First-principles data

| crystal | space group | system | method | result | measured |
|---|---|---|---|---|---|
| Al4NiPtRu2 (110) surface | No. 99 | thickness t = 10.6 Å | hybrid DFT (HSE06) | mean density of states in a window of roughly ±0.2 eV centred on EF 0.292 states/eV per atom | - |
| BeO | F-43m | (110) surface, 5.4 Å film | DFT-PBEsol | computed direct band gap 5.625 eV | bulk BeO (P63mc): band gap = 10.6 eV |